Calculated properties

Compound, Symmetry, System, Functional, Result
Hf4LaN6, Cmcm, (130) surface plane, RPBE, adsorption energy of H by RPBE -0.296 eV
Cu3Au-type MnNi3, -, (111) surface plane, RPBE, adsorption energy of H by RPBE -0.51 eV; adsorption energy of CO by RPBE -1.65 eV; adsorption energy of H less that of CO by RPBE 1.14 eV